First-principles data

crystal & space group & functional & shear modulus [GPa] & Young's modulus [GPa] \\
\hline
V$_3$Al$_2$O$_6$ & C2/m, #12 & r²SCAN+U & 124 & 303 \\
SnMnMg & P4/nmm, #129 & r²SCAN & 30 & 76 \\